Simulation summary

ThMnSiO [P4/nmm, #129]
functional: DFT (r2SCAN)
D_calc: 7.96 g/cm³
decomposition energy (negative if stable): 58 meV/atom
cohesion energy: 6.06 eV/atom
electronic density of states at the Fermi level N(E_F): 0.09 per eV per atom

Li4EuP2 [R-3m, #166]
functional: DFT (r2SCAN)
D_calc: 3.34 g/cm³
decomposition energy (negative if stable): -6 meV/atom
cohesion energy: 3.14 eV/atom
electronic density of states at the Fermi level N(E_F): 0.21 per eV per atom

RbFeCl4 [Pnma]
functional: r2SCAN+U+rVV10
D_calc: 2.63 g/cm³

Ni4Si7B2 [P-42m]
functional: DFT (PBE)
D_calc: 4.56 g/cm³
decomposition energy (negative if stable): 208 meV/atom
cohesion energy: 5.00 eV/atom
electronic density of states at the Fermi level N(E_F): 0.25 per eV per atom

LiV2O4 [Cm, #8]
functional: r2SCAN+U
D_calc: 4.08 g/cm³
decomposition energy (negative if stable): 23 meV/atom

La3TlN [Pm-3m]
functional: DFT (PBE)
D_calc: 7.76 g/cm³
decomposition energy (negative if stable): -127 meV/atom
cohesion energy: 4.82 eV/atom
electronic density of states at the Fermi level N(E_F): 0.52 per eV per atom

KMnSi2O6 [C2/c, #15]
functional: r2SCAN+U
D_calc: 3.60 g/cm³
decomposition energy (negative if stable): 32 meV/atom

Na2Cd2O3 [I41md, #109]
functional: DFT (r2SCAN)
D_calc: 4.94 g/cm³
decomposition energy (negative if stable): -6 meV/atom
cohesion energy: 3.16 eV/atom

BaAgO2 [P4/mmm, #123]
functional: DFT (PBEsol)
D_calc: 7.07 g/cm³
electronic density of states at the Fermi level N(E_F): 0.15 per eV per atom

Rb2La2ZnS5 [P3m1, #156]
functional: r2SCAN+rVV10
D_calc: 3.98 g/cm³
decomposition energy (negative if stable): 69 meV/atom
cohesion energy: 4.60 eV/atom

AlCrO3 [R3c, #161]
functional: DFT (PBE)
D_calc: 4.51 g/cm³
decomposition energy (negative if stable): 35 meV/atom
cohesion energy: 5.83 eV/atom

La3ZrAs5 [P63/mcm, #193]
functional: DFT (PBE)
D_calc: 6.73 g/cm³
decomposition energy (negative if stable): 39 meV/atom
cohesion energy: 5.04 eV/atom
electronic density of states at the Fermi level N(E_F): 0.27 per eV per atom

CsTl4Br5 [P4/mmm, #123]
functional: r2SCAN+rVV10
D_calc: 6.96 g/cm³
decomposition energy (negative if stable): 9 meV/atom
cohesion energy: 2.93 eV/atom

MnV3O(OH)10·H2O [P1, #1]
functional: r2SCAN+U+rVV10
D_calc: 3.19 g/cm³
decomposition energy (negative if stable): 16 meV/atom

CaCu3Sn4O12 [Im-3, #204]
functional: DFT (r2SCAN)
D_calc: 6.62 g/cm³
decomposition energy (negative if stable): 30 meV/atom
cohesion energy: 4.71 eV/atom

epsilon-FeO(OH) [Pmn21]
functional: r2SCAN+rVV10
D_calc: 4.51 g/cm³
decomposition energy (negative if stable): 1 meV/atom
cohesion energy: 4.72 eV/atom
experiment: FeO(OH) (goethite (α), Pnma): density = 4.3 g/cm³

SrHfP2 [R-3m]
functional: r2SCAN+rVV10
D_calc: 6.05 g/cm³
decomposition energy (negative if stable): -54 meV/atom
cohesion energy: 5.34 eV/atom
electronic density of states at the Fermi level N(E_F): 0.10 per eV per atom

KCuCoSe2 [Cccm, #66]
functional: DFT (r2SCAN)
D_calc: 4.83 g/cm³
decomposition energy (negative if stable): -21 meV/atom
cohesion energy: 3.57 eV/atom

MnBeAs [P4/nmm]
functional: r2SCAN+rVV10
D_calc: 5.52 g/cm³
decomposition energy (negative if stable): 253 meV/atom
cohesion energy: 3.54 eV/atom
electronic density of states at the Fermi level N(E_F): 0.18 per eV per atom

KNaC2 [Pnma, #62]
functional: DFT (r2SCAN)
D_calc: 1.87 g/cm³
decomposition energy (negative if stable): 133 meV/atom
cohesion energy: 4.19 eV/atom

iron tetrafluoride [I4/m, #87]
functional: r2SCAN+U+rVV10
D_calc: 3.67 g/cm³

EuPtIn2 [Cmcm, #63]
functional: DFT (r2SCAN)
D_calc: 10.18 g/cm³
decomposition energy (negative if stable): -29 meV/atom
cohesion energy: 4.00 eV/atom
electronic density of states at the Fermi level N(E_F): 0.65 per eV per atom

BaYO(BO3) [P-6, #174]
functional: DFT (r2SCAN)
D_calc: 4.92 g/cm³
decomposition energy (negative if stable): 49 meV/atom
cohesion energy: 6.67 eV/atom

CeIr2B2 [Fddd, #70]
functional: DFT (r2SCAN)
D_calc: 12.05 g/cm³
cohesion energy: 6.95 eV/atom
electronic density of states at the Fermi level N(E_F): 0.53 per eV per atom